DFT results

HSE06 predicts that Li3EuNb20O31N (P1) has a computed band gap of 0.50 eV. Experiment gives As2TeSe2 (amorphous) an optical gap of 1.01 eV (optical absorption edge). G0W0 with spin-orbit coupling gives As2TeSe2 (C2/m) a computed band gap of 0.97 eV. DD-RSH-CAM gives KDyP2O7·2H2O (P21/c) (remark: 4f levels left out) a computed band gap of 9.61 eV. HSE06 predicts that LuTa3O9 (Pmc21) has a computed band gap of 4.88 eV. vdW-DF-cx gives boron monoselenide (P63/mmc) a computed band gap of 1.49 eV. HSE06 predicts that CdIn3GeN5 (C2221) has a computed band gap of 0.88 eV. HSE06 gives PbSc16Si15O56 (R-3m) a computed band gap of 5.16 eV. HSE06 predicts that Rb2Te3 (Cmc21) has a computed band gap of 1.11 eV.